DFT results

r2SCAN+rVV10 gives Ca4BiNTe (Cmcm, No. 63) a Bi-site V_zz of -12.5 ×10²¹ V/m², a η of the EFG at Bi of 0.19, a Bi quadrupolar coupling magnitude of 127 MHz, a highest nuclear quadrupole resonance frequency of bismuth of 21.1 MHz, a N-site V_zz of 1.34 ×10²¹ V/m² and a η of the EFG at N of 0.04.
r2SCAN predicts that intermetallic BaSrAl (Cmcm, No. 63) has a ρλ along the worst axis of 77.2 ×10⁻¹⁶ Ω m² and a degree of transport spin polarisation of -36 %.
r2SCAN gives intermetallic Fe5Co4 (I4/mmm, No. 139) an absorption cross section per particle volume (C_abs/V) for a small sphere immersed in water, 400 to 700 nm of 15 μm²/μm³ and an absorption cross section per particle volume (C_abs/V) for a small sphere immersed in water, 700 to 1350 nm of 6.1 μm²/μm³.
r2SCAN predicts that intermetallic Y2Sn (P-62m, No. 189) has a ρλ along the worst axis of 114 ×10⁻¹⁶ Ω m² and a degree of transport spin polarisation of 74 %.
r2SCAN+rVV10 predicts that KTlGeSe2S (C2/m, No. 12) has a bulk modulus B of 20 GPa.
r2SCAN gives GdYCu2O2Te2 (P4mm, No. 99) a V/N of 18.8 Å^3/atom.
r2SCAN gives perovskite-type SmRh3B a site-projected moment m(Rh), neglecting 4f moments of 0.21 μ_B.
r2SCAN gives K2TiH2F8 (P21/c, No. 14) a Ti quadrupolar coupling magnitude of 27.3 MHz, a highest nuclear quadrupole resonance frequency of titanium of 5.84 MHz, a H-site V_zz of 3.04 ×10²¹ V/m², a η of the EFG at H of 0.01, a H quadrupolar coupling magnitude of 0.210 MHz and a highest nuclear quadrupole resonance frequency of hydrogen of 0.158 MHz.
r2SCAN predicts that the rubidium silver fluoride Rb2AgF3 (C2/c, No. 15) has a m*_DOS (electrons) of 0.76 m0, an effective density of states in the conduction band at room temperature of 1.7e+19 cm^-3, an energy separation to the next conduction band of 1.92 eV, a hole effective mass m_p* of 7.8 m0, a hole DOS effective mass of 14 m0 and an effective density of states in the valence band at room temperature of 1.3e+21 cm^-3.
r2SCAN+rVV10 gives the thallium thorium plutonium selenide Tl2ThPuSe4 (P2/m, No. 10) an electronic density of states at the Fermi level N(E_F) of 0.24 per eV per atom.
HSE06 gives PaHS2 (R3m) a calculated smallest valence-to-conduction band separation at the same k-point of 2.61 eV, a calculated fundamental gap including spin–orbit effects of 2.19 eV and a calculated min. direct gap (incl. SOC) of 2.39 eV.
r2SCAN predicts that intermetallic LaMg2Au4Al (R-3m, No. 166) has a CIE 1976 lightness of 84, a CIE a* of 3, a CIE 1976 b* coordinate of -5 and a CIELAB chroma of 6.